PBEsol gives neutral v(O) (site 2 of 5) in ZnFePO5 (space group P-1, No. 2) (32-atom supercell) (remark: doubtful: the moment doesn't fit the electron count, so bands are partly filled on this k-mesh) a total spin magnetic moment of the cell of 1.093 μ_B and a highest spin moment of any atom of 3.503 μ_B.
r2SCAN+rVV10 predicts that a neutral Nb vacancy in AlHfNbO6 (space group P42nm) (36-atom cell) has a total spin magnetic moment of the cell of 5 μ_B and a highest spin moment of any atom of 1.069 μ_B.
TASK gives a neutral Ca interstitial in Ca6ZrSe8 (space group Fm-3m) (30-atom cell) (remark: doubtful) a total spin magnetic moment of the cell of 2 μ_B.
r2SCAN+rVV10 predicts that Ti substituting for Lu (site 2 of 3) in YLuO3 (space group Cm) (1 in 6) has a total spin magnetic moment of the cell of 1 μ_B and a highest spin moment of any atom of 0.746 μ_B.
rVV10 gives Cd(Ag) in CaAgSeCl (space group R-3m, No. 166) (1-in-8 replacement) (remark: doubtful: the moment doesn't fit the electron count, so bands are partly filled on this k-mesh) a total spin magnetic moment of the cell of 0.556 μ_B and a highest spin moment of any atom of 0.087 μ_B.
PBEsol predicts that B(C) in magnesium cyanamide (MgCN2) (space group P6_3/mmc, No. 194) (12.5% B doping) (remark: doubtful) has a total spin magnetic moment of the cell of 0.318 μ_B and a highest spin moment of any atom of 0.058 μ_B.
PBEsol predicts that Ti(Ta) in M'-type gadolinium tantalate (1-in-4 replacement) has a total spin magnetic moment of the cell of 27 μ_B and a highest spin moment of any atom of 6.848 μ_B.
PBEsol+SOC predicts that Au(Mg) in MgHfN2 (space group I4_1/amd, No. 141) (1-in-8 replacement) (remark: doubtful) has a total spin magnetic moment of the cell of 0.369 μ_B, a highest spin moment of any atom of 0.129 μ_B and a largest single-atom μ_orb (magnitude) of 0.062 μ_B.
TASK gives Se(Ag) in AgNCO (space group P2_1/m, No. 11) (1-in-8 replacement) a total spin magnetic moment of the cell of 0.998 μ_B and a highest spin moment of any atom of 0.423 μ_B.
PBEsol gives neutral B(i) in Ta2NbMoCo8 (space group P3m1, No. 156) (36-atom supercell) (remark: doubtful: two programs disagree under PBEsol) a total spin magnetic moment of the cell of 0.000 μ_B.
r2SCAN predicts that neutral v(Sr) in Rb2SrCaAs2 (space group P-4m2, No. 115) (24-atom supercell) has a total spin magnetic moment of the cell of 2 μ_B and a highest spin moment of any atom of 0.321 μ_B.
PBEsol+SOC gives neutral v(Al) (site 2 of 2) in InAl2N3 (space group R3, No. 146) (24-atom supercell) a total spin magnetic moment of the cell of 2.995 μ_B, a highest spin moment of any atom of 0.510 μ_B and a largest single-atom μ_orb (magnitude) of 0.002 μ_B.
r2SCAN+rVV10 predicts that Ag(Ca) in CaZnO2 (space group Pnma, No. 62) (1-in-8 replacement) has a total spin magnetic moment of the cell of 1 μ_B and a highest spin moment of any atom of 0.361 μ_B.
PBEsol predicts that neutral S(Ag) in BaLaAgS3 (space group P2_1/m, No. 11) (24-atom supercell) (remark: doubtful: the moment doesn't fit the electron count, so bands are partly filled on this k-mesh) has a total spin magnetic moment of the cell of 0.768 μ_B and a highest spin moment of any atom of 0.162 μ_B.
PBEsol predicts that Pd substituting for Ca in Ca2Al2O5 (space group Ima2) (12.5% Pd) has a total spin magnetic moment of the cell of 2 μ_B and a highest spin moment of any atom of 1.192 μ_B.
r2SCAN predicts that As(S) (5-fold site) in Na2GeS3 (space group P2_1/c, No. 14) (1-in-12 replacement) has a total spin magnetic moment of the cell of 1 μ_B and a highest spin moment of any atom of 0.391 μ_B.
optPBE-vdW gives Ni(Rh) in a sheet of RhSbS3 (1-in-8 replacement) (remark: doubtful: the moment doesn't fit the electron count, so bands are partly filled on this k-mesh) a total spin magnetic moment of the cell of 1.5 μ_B and a highest spin moment of any atom of 1.046 μ_B.
LDA gives Zn substituting for Al (site 2 of 2) in Ga3Al4N7 (space group R-3m) (25% Zn) (remark: doubtful: the moment doesn't fit the electron count, so bands are partly filled on this k-mesh) a total spin magnetic moment of the cell of 0.517 μ_B and a highest spin moment of any atom of 0.207 μ_B.
PBEsol gives P(Se) in MgZn2SSe2 (space group I-4m2, No. 119) (1-in-10 replacement) a total spin magnetic moment of the cell of 1 μ_B and a highest spin moment of any atom of 0.325 μ_B.
r2SCAN gives Mo substituting for V in Rb2CuVS4 (space group Fddd) (1 in 4) a total spin magnetic moment of the cell of 1 μ_B and a highest spin moment of any atom of 0.614 μ_B.
WC predicts that Al(Ge) in K2Cu2GeS4 (space group P2/c, No. 13) (1-in-4 replacement) has a total spin magnetic moment of the cell of 1 μ_B and a highest spin moment of any atom of 0.081 μ_B.
r2SCAN+D3(BJ) predicts that Cl(S) (site 3 of 3) in HfSn3S3Se5 (space group P3m1, No. 156) (1-in-9 replacement) (remark: doubtful: the moment doesn't fit the electron count, so bands are partly filled on this k-mesh) has a total spin magnetic moment of the cell of 0.512 μ_B and a highest spin moment of any atom of 0.040 μ_B.
r2SCAN+D3(BJ) predicts that P substituting for O in Fr4OCl2 (space group I4/mmm) (1 in 5) (remark: doubtful: the moment doesn't fit the electron count, so bands are partly filled on this k-mesh) has a total spin magnetic moment of the cell of 1.25 μ_B and a highest spin moment of any atom of 0.759 μ_B.
PBEsol predicts that neutral v(Al) (site 1 of 2) in Sc3Ga3Al2N8 (space group P-4, No. 81) (32-atom supercell) has a total spin magnetic moment of the cell of 1 μ_B and a highest spin moment of any atom of 0.169 μ_B.